Simulation summary

H/GaN(0001), with the reaction site excluded from the H coverage, reaction NH2* + H* → NH3(g) (recombinative desorption) at two neighbouring top atoms (Al-NH2 and Ga-H), H adatoms at 0.75 per surface atom, 1.05 nm² cell / r2SCAN+rVV10 / d(N–H) at the TS (bond formed): 1.42 Å / R(Ga-H) in the transition-state geometry, bond broken: 1.82 Å / R(Al-N) in the transition-state geometry, bond broken: 1.89 Å / lower bound on the imaginary frequency of the transition state: 1184 1/cm